Calculated properties

* Mg-Zr co-doped wurtzite AlN with 16.7% Mg and 16.7% Zr on the cation sites, relaxed lattice parameters and positions (zero stress), one Al32Mg8Zr8N48 SQS, no configurational averaging: PBEsol (remark: the same calculation in r2SCAN+rVV10 missed its lab check) high-frequency dielectric constant perpendicular to the c axis 5.39, extraordinary component of the high-frequency dielectric tensor, E ∥ c 5.67
* monolayer SnTe in the SnS structure, biaxial strain ε = +1%, relaxation started from a polar configuration: r²SCAN+rVV10 (remark: not checked against measurements) 2D stress in the armchair direction (tensile positive) 0.37 N/m, 2D stress in the zigzag direction (tensile positive) 0.58 N/m
* P4mm KNbO3(001) ferroelectric capacitor with VO2-terminated SrVO3(001) top and bottom electrodes in short circuit, thickness 17 cation planes, terminated by KO, SrVO3 in the cubic perovskite structure strained to match the ferroelectric, abrupt junctions, single-domain state: spin-polarized r²SCAN+rVV10 on geometries relaxed without spin (remark: the same calculation in HSE06 missed its lab check; sensitive to the k-mesh; sensitive to spin; carriers spilled into the film in r2SCAN+rVV10, so barriers and fields reflect a pinned band edge, not the interface) electron injection barrier at the electrode from which the polarization points away 0.21 eV, electron barrier Φe at the interface with positive bound polarization charge -0.10 eV, hole SBH at the interface on the tail side of the polarization vector 1.77 eV, hole Schottky barrier height with polarization pointing toward the interface 2.08 eV
* copper (Fm-3m, no. 225), Zr_Cu-C_i pair, 108-atom host supercell: RPBE on rescaled r²SCAN geometries (remark: not checked against measurements) binding energy of the lowest-energy configuration found (positive = attractive) 0.589 eV